DFT results

Sc3NbPt12 (P4/mmm, tetragonal) was studied in DFT-r2SCAN, where its ε2 at 3 eV excluding the intraband (Drude) term equals 29 and its ε2 at 5 eV excluding the intraband (Drude) term equals 8.3.
Ag2InBi2 (P2_1/m, monoclinic) was studied in r2SCAN+rVV10, where its shortest Ag–In bond length equals 2.86 Å and its shortest Ag–Bi bond length equals 2.96 Å.
Within r2SCAN+U, Na-ordered P2-NaCo2O4 (Pmmn, orthorhombic) is found to have a V/N of 10.8 Å³ per atom.
Cs3RbAu2Bi2 (Pm, monoclinic) was studied in r2SCAN+SOC, where its valence-band spin splitting Δv equals 59 meV, its spin splitting ΔCB equals 24 meV and its conduction band spin splitting parameter αc equals 0.67 eV Å.